{"formula": "amorphous InGaZnO4 (cooled at 270 K/ps)", "case": "Ga atom (bonded to 5 O at 1.84 to 2.15 Å) (the higher in coupling of 2 such), defect-free, quenched sample 3", "xc": "LAK on r²SCAN geometries", "remark": "such values missed their lab check; a learned potential made the glass; the sign means little, as η is near 1", "quadrupole coupling C_Q of ⁷¹Ga [MHz]": -9.3}